Simulation summary

PBEsol+DMFT gives Sr₂CoCuP₂ in P-6m2, hexagonal a maximum PM-phase persistent d-shell moment of 0.697 Bohr magnetons and a largest instantaneous d-shell magnetic moment of 1.495 Bohr magnetons.
PBEsol+DMFT predicts that Sr₂NbO₄ in I4/mmm, tetragonal has a maximum PM-phase persistent d-shell moment of 0.374 Bohr magnetons and a largest instantaneous d-shell magnetic moment of 1.493 Bohr magnetons.